Simulation summary

r²SCAN+SOC predicts that L12 PdCu$_{3}$ in Pm$\bar{3}$m, no. 221 (+2% isotropic strain within the (111) plane) has a density of states within about 0.2 eV of the Fermi energy of 0.336 states/eV per atom, an average Fermi velocity of 7.073 10⁵ m/s, a strain-induced change in total energy of 8.646 meV per atom and a mean in-plane stress (negative in compression) of 5.197 GPa.